First-principles data

Formula; Space group; Method; Result
Ca-Au-In compound Ca6AuIn3; P2_1/m; r²SCAN; Fermi-level density of states g(EF) in the presence of SOC 0.37 per eV per atom
Sc-Bi compound Sc2Bi; I4/mmm; r²SCAN; Fermi-level density of states g(EF) in the presence of SOC 0.70 per eV per atom
Y6As2Te3Se; C2/m; r²SCAN+rVV10; Fermi-level density of states g(EF) in the presence of SOC 0.35 per eV per atom
Hf6ON; R-3; r²SCAN; "Fermi-level density of states g(EF) in the presence of SOC 0.37 per eV per atom; cohesive energy per atom with spin-orbit coupling (SOC) 6.72 eV per atom"